Lu$_2$(NO$_2$)Cl$_5$ (P1) by rev-vdW-DF2 → ρ 3.95 g/cc, energy above the lowest-energy combination of other phases 91 meV atom⁻¹
RbInBr$_2$F$_2$ (P4/mmm) by r2SCAN → ρ 4.18 g/cc
BaSrNH (R3m) by r2SCAN+rVV10 → ρ 4.65 g/cc, energy above the lowest-energy combination of other phases 55 meV atom⁻¹, E$_{coh}$ 3.54 eV/atom
BaUO$_2$Br$_5$F (P1) by r2SCAN → ρ 4.26 g/cc, energy above the lowest-energy combination of other phases 33 meV atom⁻¹, E$_{coh}$ 4.27 eV/atom
CsBiSe$_2$ (R$\bar{3}$m) by r2SCAN+rVV10 → ρ 6.19 g/cc, energy above the lowest-energy combination of other phases -27 meV atom⁻¹, E$_{coh}$ 3.11 eV/atom
K$_2$Cu$_3$S$_3$ (P$\bar{6}$2m) by r2SCAN+rVV10 → ρ 3.24 g/cc, energy above the lowest-energy combination of other phases 75 meV atom⁻¹, E$_{coh}$ 3.64 eV/atom, N(E$_F$) 0.22 per eV per atom
Sr$_5$Ta$_4$O$_{15}$ (P$\bar{3}$c1) by r2SCAN → ρ 7.28 g/cc, energy above the lowest-energy combination of other phases -15 meV atom⁻¹, E$_{coh}$ 6.80 eV/atom
ThIr2 (Fd-3m) by r2SCAN → ρ 18.11 g/cc, energy above the lowest-energy combination of other phases 7 meV atom⁻¹, E$_{coh}$ 7.59 eV/atom, N(E$_F$) 1.04 per eV per atom
CsIBr$_2$ (Pnma) by r2SCAN+rVV10 → ρ 4.41 g/cc, energy above the lowest-energy combination of other phases -51 meV atom⁻¹, E$_{coh}$ 2.44 eV/atom [observed: density = 4.25 g/cm³]
Pt$_4$SiH$_2$ (I4/mmm) by r2SCAN → ρ 15.37 g/cc, E$_{coh}$ 4.83 eV/atom, N(E$_F$) 0.252 per eV per atom
NbSe$_2$Br$_2$ (C2/m) by r2SCAN+D4 → ρ 5.20 g/cc, energy above the lowest-energy combination of other phases -15 meV atom⁻¹
SrTlSb (Pnma) by r2SCAN+rVV10 → ρ 6.82 g/cc, energy above the lowest-energy combination of other phases 29 meV atom⁻¹, E$_{coh}$ 3.11 eV/atom, N(E$_F$) 0.12 per eV per atom
cubic Sc2O3 (Ia-3) by r2SCAN → ρ 3.85 g/cc, energy above the lowest-energy combination of other phases -898 meV atom⁻¹, E$_{coh}$ 7.17 eV/atom [observed: density = 3.86 g/cm³ (calculated theoretical (pore-free) density), cohesive energy = 7.07 eV per atom (heats of formation)]
BaSb$_2$Te$_2$S$_2$ (P2$_1$/m) by r2SCAN → ρ 4.90 g/cc, energy above the lowest-energy combination of other phases 30 meV atom⁻¹, E$_{coh}$ 3.35 eV/atom
Zr$_3$Nb$_2$Si$_3$C (P6$_3$/mcm) by r2SCAN → ρ 6.39 g/cc, energy above the lowest-energy combination of other phases 2 meV atom⁻¹, E$_{coh}$ 6.66 eV/atom, N(E$_F$) 0.18 per eV per atom
MgZnMo$_3$N$_5$ (Pmm2), non-spin-polarized by r2SCAN → ρ 7.58 g/cc, E$_{coh}$ 5.07 eV/atom, N(E$_F$) 0.167 per eV per atom
Ca$_4$Mg$_3$H$_{14}$ (P$\bar{6}$2m) by r2SCAN+rVV10 → ρ 1.81 g/cc, energy above the lowest-energy combination of other phases 2 meV atom⁻¹, E$_{coh}$ 2.76 eV/atom
KMgBi (P4/nmm) by HSE06 → ρ 4.76 g/cc, energy above the lowest-energy combination of other phases 408 meV atom⁻¹
LiCd$_3$ (I4/mmm) by PBEsol → ρ 7.52 g/cc, N(E$_F$) 0.25 per eV per atom
InSn$_2$Cl$_5$ (Aea2) by r2SCAN+rVV10 → ρ 3.65 g/cc, energy above the lowest-energy combination of other phases 58 meV atom⁻¹, E$_{coh}$ 3.15 eV/atom
CsHgAs (C2/m) by r2SCAN → ρ 5.98 g/cc, energy above the lowest-energy combination of other phases 99 meV atom⁻¹, E$_{coh}$ 1.70 eV/atom
KInS$_2$ (R$\bar{3}$m) by r2SCAN → ρ 3.77 g/cc, energy above the lowest-energy combination of other phases 35 meV atom⁻¹
CsCl-type FeSi by r2SCAN → ρ 6.87 g/cc, E$_{coh}$ 4.94 eV/atom, N(E$_F$) 0.129 per eV per atom [observed: FeSi (cubic, P213): density = 6.09 g/cm³ (theoretical density)]
SrCdBi$_2$ (I4/mmm) by r2SCAN+rVV10 → ρ 8.29 g/cc, energy above the lowest-energy combination of other phases -17 meV atom⁻¹, E$_{coh}$ 2.69 eV/atom, N(E$_F$) 0.19 per eV per atom [observed: density = 8.35 g/cm³ (SrZnBi2 type, single crystal, X-ray density, X-ray diffraction)]
Li2PdPt (R3m) by r2SCAN → ρ 9.60 g/cc, energy above the lowest-energy combination of other phases 4 meV atom⁻¹, E$_{coh}$ 3.76 eV/atom, N(E$_F$) 0.29 per eV per atom
Na2Te (Fm-3m) by r2SCAN+rVV10 → ρ 3.05 g/cc, E$_{coh}$ 2.70 eV/atom [observed: density = 2.9 g/cm³, cohesive energy = 2.52 eV per atom (heats of formation)]
LiCa$_4$N$_2$F$_3$ (C2/m) by r2SCAN → ρ 2.83 g/cc, energy above the lowest-energy combination of other phases 17 meV atom⁻¹, E$_{coh}$ 4.64 eV/atom
Ca$_3$UO$_6$ (P2$_1$/c) by r2SCAN → ρ 5.34 g/cc, energy above the lowest-energy combination of other phases 25 meV atom⁻¹, E$_{coh}$ 6.27 eV/atom
PdSb$_3$As$_3$P (Pm$\bar{3}$m) by LDA → ρ 7.27 g/cc, N(E$_F$) 0.42 per eV per atom
Cs$_2$Lu$_2$Sn$_3$O$_{10}$ (Cmcm) by r2SCAN → ρ 5.69 g/cc, E$_{coh}$ 5.22 eV/atom
Sn (Fm$\bar{3}$m) by r2SCAN → ρ 7.21 g/cc, E$_{coh}$ 3.01 eV/atom, N(E$_F$) 0.511 per eV per atom [observed: Sn (phase not stated): cohesive energy = 301 kJ/mol (atomization enthalpy at 0 K); Sn (white tin, I41/amd): density = 7.28 g/cm³ (293 K)]
Li$_2$NiSi (R$\bar{3}$m) by r2SCAN → ρ 3.53 g/cc, energy above the lowest-energy combination of other phases -1 meV atom⁻¹, E$_{coh}$ 3.50 eV/atom, N(E$_F$) 0.37 per eV per atom